| Crystal | Symmetry | Case | Theory | Result |
|---|---|---|---|---|
| magnesium boron nitride | P4/mmm | (100) in-plane biaxial strain of +0.75% | HSE | theoretical E_gap 1.32 eV |
| MnN2Se2 | P-3m1 | (0001) in-plane biaxial strain of -3% | PBEsol+DMFT | theoretical E_gap 0.00 eV |
| ZrSnS2Se2 | P3m1 | - | GW (G₀W₀@PBE) | theoretical E_gap 1.24 eV |
| C10H6In2F4N4 | C2/m | - | r2SCAN+D3(BJ) | ΔH_f -0.32 eV atom⁻¹ |